Calculated properties

According to r²SCAN+D3(BJ), C10H16N2O3Te4 (space group C2/c) has a volume per atom of 12.9 Å³/atom.
At the r²SCAN level, intermetallic Co2Pd6Ni (space group Fmmm) shows a volume per atom of 13.8 Å³/atom.
According to MACE-MPA-0 (machine-learned potential), TaTi3 (space group I4/mmm) (remark: doubtful: it relaxed to a cell whose proportions differ from the given one's by over 8%) has a volume per atom of 17.4 Å³/atom.
According to r²SCAN, Mg4CoSTe4 (space group I-4) has a volume per atom of 29.9 Å³/atom.